Crystal  Space group  Case  Theory  Remark  Result  experiment
Sn2Tl2S3  C2/c  -  r2SCAN+rVV10  -  D_calc 6.44 g cm⁻³; E_hull (compound itself excluded from the hull) -9 meV per atom; cohesion energy 3.47 eV per atom  Sn2Tl2S3 (monoclinic): density = 6.55 g/cm³ (X-ray)
Cu2Lu2O5  Pna21  -  HSE06  -  mean AM spin splitting at the HSE06 level 0.010 eV  -
Mn2GeSi  P21  -  PBEsol  -  volume per atom 11.8 A^3/atom  -
Hg4PoTe3  P3121  -  r2SCAN+rVV10  -  B0 26 GPa  -
Cr2ScSi2  I4/mmm  -  r2SCAN  -  volume per atom 15.7 A^3/atom  -
Be4CrH4  I4/mmm  -  PBEsol  -  volume per atom 7.4 A^3/atom  -
PtTe  R-3m  -  r2SCAN  -  E_f -0.24 eV per atom  -
Cr2NbC2  Cmcm  (001) surface  r2SCAN  -  surface energy σ 1.91 J/m2  -
L12 PtCo3  -  u: 4.0, double counting: fixed, bands: r2scan, kelvin: 600  r2SCAN+DMFT at 600 K with U = 4 eV and a fixed double counting, paramagnetic  -  calculated paramagnetic-phase band gap from dynamical mean-field theory 0.0 eV; largest long-lived local moment along one axis in paramagnetic DMFT 0.61 Bohr magnetons; maximum instantaneous local moment along a single axis (DMFT) 1.57 Bohr magnetons  -
BeFeSi  Pnma  (001) surface, treated as non-magnetic  r2SCAN  -  surface energy σ 2.23 J/m2  -
CuHgO2  P21/c  start: HSE06  G0W0 from HSE06  -  HSE06+G0W0 band gap 2.91 eV; minimum spin-conserving direct band gap (HSE06+G0W0) 3.02 eV; energy separation between spin-up and spin-down conduction band minima from one-shot GW on HSE06 0.00 eV; VBM spin splitting (G0W0, HSE06 starting point) 0.00 eV  -
AlV3  Pm-3n  -  PBEsol  -  volume per atom 13.4 A^3/atom  -
ScSiF7  Imma  -  r2SCAN+U+rVV10  -  net spin moment 0.00 μB per atom  -
TiMn2Si  P4/mmm  (001) surface  r2SCAN  -  surface energy σ 1.61 J/m2  -
Ru3Mn4Sr12Li2O27  P3  -  r2SCAN+U  -  largest local moment 4.15 Bohr magnetons; spontaneous magnetization 0.00 T; energy gain of the FM state over the most stable alternative spin configuration -39 meV per magnetic atom  -
WMnSiS6  P-1  -  r2SCAN+rVV10  the magnetic order is undecided  net spin moment 0.00 μB per atom  -
W2ScN5  P-1  -  r2SCAN  -  E_f -0.91 eV per atom  -
TaInO2  Pmm2  -  r2SCAN  -  net spin moment 0.00 μB per atom  -
Al6Pd3Fe2Li  C2/m  -  r2SCAN  -  volume per atom 13.5 A^3/atom  -
Ta5CN4  P-6m2  -  the RPA on the bulk modulus (on r2SCAN's orbitals)  -  B_RPA 349 GPa  -
BiNi2Mg  P4/mmm  -  r2SCAN+rVV10  -  volume per atom 15.6 A^3/atom  -
NiPd2Cu  P4/mmm  double counting: fixed, bands: pbesol, kelvin: 600  PBEsol+DMFT at 600 K with a fixed double counting, paramagnetic  -  calculated paramagnetic-phase band gap from dynamical mean-field theory 0.0 eV; correlation-induced mass enhancement calculated with DMFT 1.96; Sommerfeld constant per formula unit calculated within DMFT 26.2 mJ/(mol K²); largest long-lived local moment along one axis in paramagnetic DMFT 0.59 Bohr magnetons; maximum instantaneous local moment along a single axis (DMFT) 1.06 Bohr magnetons  -
chalcopyrite GaLiTe2  -  -  r2SCANh  -  net spin moment 0.00 μB per atom  -
monoclinic CrBiO3  -  -  r2SCAN+U  -  net spin moment 0.00 μB per atom  saturation moment per atom = 0.01 μB (in a saturating field, approximate weak net moment of antiferromagnet, below 120 K)